Compound & System & Theory & Remark & Result \\
\hline
P at the coherent interface of Rh(111) with Ru(0001) & one solute atom per 0.75 nm², matched at 1:1 surface cells, rotated by 0°, Ru strained by -0.6% and -0.6% & RPBE & the same calculation in r2SCAN missed its lab check; an idealized interface, with no sites tried inside the Ru; the conductor would break within itself first & Rice-Wang change in the work of separation per solute atom (negative if embrittling) (solute on the Rh fracture surface) -1.76 eV \\
non-crystalline SiO2 carrying 4.1 OH per nm² of surface & N atom (in C8H20HfN2; bonded to 2 C and Hf; one of 2 alike) of the adsorbed product of the step O-H* + O-Hf(NEt2)3* → (O)2Hf(NEt2)2* + HNEt2 (earlier: Hf(NEt2)4 binds at O-H and loses NEt2 as HNEt2), adsorbed at a surface density of 0.69 × 10¹⁴ per cm² & r2SCAN ΔSCF on r2SCAN+rVV10 geometries & its lab check passed, but had no case like this; one small patch, and a learned potential made the glass; the surface is metastable, as it has a lower form; the product may have lower forms & core-level N 1s binding energy (from the vacuum level of the adsorbate-free surface, calibrated to one measured line) 402.71 eV \\